First-principles data

aqueous reaction of water with the SiGe model cluster Si(GeH3)(OH)2-GeH3 that breaks the Si–Ge bond, associative mechanism, in pure water, 3 extra water molecules treated explicitly by ωB97M-V/SMD//B3LYP-D4 (remark: this method missed its lab check; ωB97M-V's barriers for Ge and SiGe are far above those from measured etch rates) => gas-phase electronic energy component of the Gibbs free energy of activation at 25 °C 35.5 kJ/mol, continuum solvation contribution to the Gibbs energy of activation at 25 °C -13.4 kJ/mol, zero-point energy contribution to the Gibbs free energy of activation at 25 °C 7.1 kJ/mol, thermal enthalpy contribution to the Gibbs free energy of activation at 25 °C -4.3 kJ/mol, ΔG‡ − ΔH‡ at 25 °C (entropic term, −TΔS‡) 53.4 kJ/mol
amorphous Ga-Zn oxide (Ga:Zn = 1:5), O atom (bonded to 1 Ga and 2 Zn; 2.83 Å from the defect) at interstitial H (charge -1; as H on metal; nearest metals Zn at 1.7 Å, Zn at 1.8 Å, Zn at 2.6 Å, Zn at 3.3 Å and Zn at 3.3 Å) by HSE06 on r2SCAN geometries (remark: such values missed their lab check; a learned potential made the glass; usually not the lowest form at this charge) => ¹⁷O quadrupole coupling constant (C_Q) -4.76 MHz
4H-SiC in P63mc, pair made of interstitial H and antisite Si on the C sublattice, 4H polytype, charge -1, on the C site with 4 Si at 1.89 Å, atom: C with 4 Si at 1.86 to 1.89 Å, 2.3 Å from the defect by HSE06 ΔSCF on r2SCAN geometries (remark: such values missed their lab check) => ΔEB(C 1s) relative to the same site in the perfect lattice -0.91 eV, C 1s core-level binding energy shift relative to the average over C sites in the perfect crystal -0.88 eV
Si, pair made of interstitial H and Ag on a lattice site, charge +1, spin 1/2, about C1 symmetry, nucleus: Si with 3 Si at 2.32 to 2.35 Å and 1 Ag at 2.52 Å, with the most spin by DFT-HSE06 (remark: the isotropic part lacks core polarization) => smallest-magnitude principal value of the ²⁹Si hyperfine tensor -69.6 MHz, ²⁹Si hyperfine parameter A2 (principal values ordered by magnitude) -69.8 MHz, largest-magnitude principal component of A(²⁹Si) -190 MHz
zinc-blende GaP in F-43m, Ge on Ga's site, charge +1, no free-carrier scattering, 1e20 defects/cm³ by HSE06 (partly with r2SCAN force constants) + T-matrix and Boltzmann transport (remark: the same calculation in r2SCAN missed its lab check on dopants that give free carriers; the defect's scattering is probably a little low) => κ_lat at 300 K with the defect modeled as a pure force-constant perturbation 103 W/mK
β-Si3N4(0001) with 6.0 OH and 6.0 NH per nm², reaction O-H* + Hf(OiPr)4 → O-Hf(OiPr)3* + iPrOH (Hf(OiPr)4 = tetraisopropoxohafnium), 1.50 nm² cell, gas at 10 Pa by transition-state theory on rev-vdW-DF2//r2SCAN+rVV10 (remark: not checked against measurements; the slab has a lower form) => Arrhenius activation energy for desorption of the gaseous product at 250 °C 0.66 eV, log10 of the rate coefficient for desorption of the gaseous product in s⁻¹ at 250 °C 12.3
amorphous phase of In-Ga-Zn-O with 1:1:2 cation stoichiometry, O atom (bonded to 2 In and 1 Zn; 3.17 Å from the defect) at an O vacancy (charge 0; the missing O was bonded to 1 Ga and 2 Zn; nearest metals Ga at 1.5 Å, Zn at 1.6 Å, Zn at 1.7 Å, Zn at 3.2 Å and Ga at 3.3 Å) by DFT-r2SCAN (remark: such values missed their lab check; a learned potential made the glass) => ¹⁷O quadrupole coupling constant (C_Q) 2.90 MHz, asymmetry ηQ of the quadrupole coupling tensor 0.65
adsorbate-free W(110), surface W atom (bonded to H and 10 W; level with the adsorbate-free surface's top heavy atom; one of 3 alike) beside reacted Zr(NMe2)4 (split into C8H23N4Zr (on W) and H (on W)), areal coverage of 0.88 per square nanometer by RPBE ΔSCF on r2SCAN+rVV10 geometries (remark: its lab check passed, but had no case like this; other products may be lower) => W 4f7/2 core-electron binding energy (CEBE) from EF on a scale anchored to one measured line 31.16 eV, XPS chemical shift of W 4f7/2 from the substrate component -0.23 eV
amorphous phase of Cu80Si20, structure obtained by quenching the liquid by DFT-PBEsol (remark: a learned potential made the glass) => characteristic distance from Si to its nearest Si neighbour 3.11 angstrom, typical distance from Si to its nearest Cu neighbor 2.33 angstrom, characteristic distance from Cu to its nearest Cu neighbour 2.44 angstrom
Ba5Al5Pb in P-6m2, structure optimized with r2SCAN by r2SCAN with spin–orbit coupling + Boltzmann transport with a constant mean free path (remark: the same calculation in r2SCAN missed its lab check) => apparent carrier concentration from the magnitude of the mean Hall coefficient at 295 K 1.07 ×10²² cm⁻³, Hall mobility per nm of mean free path at 295 K 1.25 cm²/Vs
bare NiAl (110) substrate, O atom (bonded to C, and to Al of the surface; one of 2 alike) of intact adsorbed Cr(CO)6, areal coverage of 1.08 per square nanometer by RPBE ΔSCF on r2SCAN+rVV10 geometries (remark: not checked against measurements; at best metastable, as a reacted form is lower) => ΔEB(O 1s) relative to C-bonded O in Cr(CO)6 gas with the surface's pre-adsorption work function added -3.44 eV
RuAl in Pm-3m, mode I cleavage on (310), ruthenium and aluminum in the top layer of each fracture surface, split between planes spaced 0.94 Å apart by DFT-r2SCAN (remark: r2SCAN probably overstates the clean faces' magnetism) => cohesive stress at a rigid separation of 0.15 Å 17.7 GPa, cohesive stress at a rigid separation of 0.3 Å 28.5 GPa, cohesive stress at a rigid separation of 0.45 Å 34.3 GPa, cohesive stress at a rigid separation of 0.6 Å 35.8 GPa, cohesive stress at a rigid separation of 0.8 Å 34.7 GPa, cohesive stress at a rigid separation of 1.05 Å 30.4 GPa